First-principles data

* zinc sulfide (space group P6<sub>2</sub>22), temperature: 600, bands: hse06, doping: 20: Boltzmann transport at a constant relaxation time (r2SCAN's bands fitted to HSE06's, with spin-orbit coupling) Seebeck coefficient at 600 K and a hole concentration of 10²⁰ cm⁻³ in the constant relaxation time approximation 227 μV/K, p-type conductivity mass at 600 K and a doping level of 10²⁰ cm⁻³ 0.54 m_0, complexity factor N<sub>v</sub>*K* at a hole doping level of 10²⁰ cm⁻³ and T = 600 K 3.7, p-type PF_max (600 K, τ = 10 fs) 35.8 μW/(cm K²), peak thermoelectric power factor (PF) for holes along the most favourable axis at 600 K with a constant relaxation time of 10 fs 76.3 μW/(cm K²), p-type power factor anisotropy at 600 K (best-axis peak over worst-axis value at the same doping) 4.7
* thorium oxytelluride (space group P4/nmm), temperature: 600, bands: hse06, doping: 20: Boltzmann transport at a constant relaxation time (r2SCAN's bands fitted to HSE06's, with spin-orbit coupling) Seebeck coefficient at 600 K and a hole concentration of 10²⁰ cm⁻³ in the constant relaxation time approximation 96 μV/K, p-type conductivity mass at 600 K and a doping level of 10²⁰ cm⁻³ 0.45 m_0, complexity factor N<sub>v</sub>*K* at a hole doping level of 10²⁰ cm⁻³ and T = 600 K 0.8, p-type PF_max (600 K, τ = 10 fs) 6.2 μW/(cm K²), peak thermoelectric power factor (PF) for holes along the most favourable axis at 600 K with a constant relaxation time of 10 fs 7.8 μW/(cm K²), p-type power factor anisotropy at 600 K (best-axis peak over worst-axis value at the same doping) 2.8